RPBE//rev-vdW-DF2 predicts that c-[C(CCH)CHCHCHCHCH]* + O* → c-[C(CCH)CCHCHCHCH]* + OH* on Mo(110) has an activation energy relative to the separately adsorbed reactants of 1.83 eV.
RPBE//rev-vdW-DF2 predicts that the reaction CH₂CH* + O* → CH₂C* + OH* on the Ir(211) surface has an activation energy relative to the separately adsorbed reactants of 2.00 eV.
rev-vdW-DF2 predicts that the reaction CHCHCHCHCCHC* + O* → CCHCHCHCCHC* + OH* on the Ru(101̄1) surface (remark: this method missed its lab check) has an activation energy relative to the separately adsorbed reactants of 1.33 eV.
rev-vdW-DF2 gives the reaction CHCHCCHCH* + O* → CHCHCCHC* + OH* on the Ni(111) surface (remark: this method missed its lab check) an activation energy relative to the separately adsorbed reactants of 1.51 eV.
rev-vdW-DF2 predicts that ScCp2Cl dechlorination (ScCp2Cl* + AlI₂* → ScCp2* + AlClI₂*) over Al/Sc-terminated Al₃Sc(111) (remark: this method missed its lab check) has an activation energy relative to the separately adsorbed reactants of 0.34 eV.
RPBE//rev-vdW-DF2 predicts that the reaction H2* + Cl* → HCl* + H* on Al/Ni-terminated NiAl(110) precovered with 8.5 Cl per nm² (0.94 nm² cell) (remark: the barrier may be too high, as the path starts above the reactants' lowest state; the layer rearranges into a higher form than its reference, and a lower one may exist) has an activation energy relative to the separately adsorbed reactants of 1.39 eV, an ETS − E(separately adsorbed products) of 1.48 eV and a change in transition-state energy from the clean surface, with both energies relative to the gas of 1.67 eV.
optB88-vdW//rev-vdW-DF2 gives the reaction CH3NC* + O* → CH2NC* + OH* on Cu(111) (remark: the same calculation in rev-vdW-DF2 missed its lab check) an activation energy relative to the separately adsorbed reactants of 0.60 eV.
optB88-vdW//rev-vdW-DF2 predicts that the reaction MoO(OH)Br2* + H* → MoOBr2* + H2O* on Mo/N-terminated β-Mo2N(001) (remark: the same calculation in rev-vdW-DF2 missed its lab check; the saddle is only one stage's, and another may be higher; DFT didn't follow the whole path) has an activation energy relative to the separately adsorbed reactants of 1.98 eV.
r2SCAN+rVV10//rev-vdW-DF2 predicts that the reaction CH₂CHO* + O* → CHCHO* + OH* on the W(110) surface (remark: the same calculation in rev-vdW-DF2 missed its lab check) has an activation energy relative to the separately adsorbed reactants of 1.42 eV.
r2SCAN+rVV10//rev-vdW-DF2 predicts that the reaction N(CH3)2* + NH3* → HN(CH3)2* + NH2* on N/Ti-terminated TiN(100) (remark: the same calculation in rev-vdW-DF2 missed its lab check; a lower minimum lies just before the saddle; the top lies below the separated reactants or products) has an activation energy relative to the separately adsorbed reactants of -0.15 eV.
optB88-vdW//rev-vdW-DF2 gives the reaction Ir(acac)* + H* → Ir* + Hacac* on Al/Ir-terminated IrAl(110) (Hacac: acetylacetone (enol), acac: acetylacetonate) (remark: the same calculation in rev-vdW-DF2 missed its lab check) an activation energy relative to the separately adsorbed reactants of 1.63 eV.
optB88-vdW//rev-vdW-DF2 gives the Al(CH₃)₃* + CuCl* → Al(CH₃)₃Cl* + Cu* step on the (001) surface of θ-CuAl₂ with Al termination (remark: the same calculation in rev-vdW-DF2 missed its lab check) an activation energy relative to the separately adsorbed reactants of 0.40 eV.
rev-vdW-DF2 gives the step TiI₄* + Al* → TiI₃* + AlI* on Al₃Ti(110) with Al termination (remark: this method missed its lab check) an activation energy relative to the separately adsorbed reactants of 0.29 eV.
rev-vdW-DF2 gives the reaction TaNCl3* + H* → TaNCl2* + HCl* on N-terminated ε-TaN(10-11) (remark: this method missed its lab check; probably too high; only an estimate, as no saddle converged; a reactant or product has no intact minimum) an activation energy relative to the separately adsorbed reactants of 3.07 eV.
r2SCAN+rVV10//rev-vdW-DF2 gives the conversion of adsorbed WF₆ and adsorbed SiCl₃ into adsorbed WF₅ and adsorbed SiCl₃F on Si-terminated tetragonal WSi₂(112) (remark: the same calculation in rev-vdW-DF2 missed its lab check; a much lower path may exist; further bonds break past the saddle) an activation energy relative to the separately adsorbed reactants of 2.11 eV.
RPBE//rev-vdW-DF2 predicts that the reaction of adsorbed Al(CH₃CH(CH₂)CH₃)2 with adsorbed RhCl(CO)₂ to give adsorbed Al(CH₃CH(CH₂)CH₃)2Cl and Rh(CO)₂ on the Al/Rh-terminated (110) surface of RhAl has an activation energy relative to the separately adsorbed reactants of 0.48 eV.
optB88-vdW//rev-vdW-DF2 gives the reaction NH3* + Cl* → NH2* + HCl* on Mo/Si-terminated tetragonal MoSi2(110) (remark: the same calculation in rev-vdW-DF2 missed its lab check) an activation energy relative to the separately adsorbed reactants of 1.58 eV.
r2SCAN+rVV10//rev-vdW-DF2 gives the reaction Pt(CH₃)₂* + H* → Pt(CH₃)* + CH₄* on the Pt(111) surface (remark: the same calculation in rev-vdW-DF2 missed its lab check) an activation energy relative to the separately adsorbed reactants of 0.94 eV.
r2SCAN+rVV10//rev-vdW-DF2 gives the step Al(CH₃)₃(ad) + [Co(tmeda)Cl₂](ad) → Al(CH₃)₃Cl(ad) + [Co(tmeda)Cl](ad) at the Al/Co-terminated (110) face of CoAl (tmeda: tetramethylethylenediamine) (remark: the same calculation in rev-vdW-DF2 missed its lab check; the energy of spin polarization is rev-vdW-DF2's; the program warned about an electronic state; may be too high, as its change with spin is borrowed; only an estimate, as no saddle converged; the slab's lower magnetic state isn't used; further bonds break past the saddle) an activation energy relative to the separately adsorbed reactants of 1.60 eV.
r2SCAN+rVV10//rev-vdW-DF2 predicts that the AlH(CH₃)₂* + TaF₅* → AlH(CH₃)₂F* + TaF₄* step on the (110) surface of Al₃Ta with Al termination (remark: the same calculation in rev-vdW-DF2 missed its lab check) has an activation energy relative to the separately adsorbed reactants of 0.80 eV.
RPBE//rev-vdW-DF2 predicts that the NbF₅* + SiI₃* → NbF₄* + SiFI₃* step on the (101̄2) surface of NbSi₂ with Si termination (remark: further bonds break past the saddle) has an activation energy relative to the separately adsorbed reactants of 0.83 eV.
optB88-vdW//rev-vdW-DF2 predicts that the reaction of TiCl₄* with H* to form TiCl₃* and HCl* on Si-terminated C49-TiSi₂(021) (cell with a < c < b) (remark: the same calculation in rev-vdW-DF2 missed its lab check; the path may rise further; only an estimate, as no saddle converged) has an activation energy relative to the separately adsorbed reactants of 0.58 eV.
optB88-vdW//rev-vdW-DF2 predicts that NH_ads + O_ads -> OH_ads + N_ads on NiSi(111) (mixed Ni/Si-terminated) (remark: the same calculation in rev-vdW-DF2 missed its lab check; a much lower path may exist) has an activation energy relative to the separately adsorbed reactants of 1.28 eV.
RPBE//rev-vdW-DF2 gives the Langmuir–Hinshelwood step NH₃* + F* → NH₂* + HF* on the Al-terminated (110) face of γ-TiAl (remark: a lower minimum lies just before the saddle) an activation energy relative to the separately adsorbed reactants of 1.47 eV.
r2SCAN+rVV10//rev-vdW-DF2 predicts that the reaction RhCp(CO)2* + O* → RhCp(CO)* + CO2* on Rh(111) (remark: the same calculation in rev-vdW-DF2 missed its lab check; a lower path, on which other bonds change too, may exist; the slab's lower magnetic state isn't used) has an activation energy relative to the separately adsorbed reactants of 1.41 eV.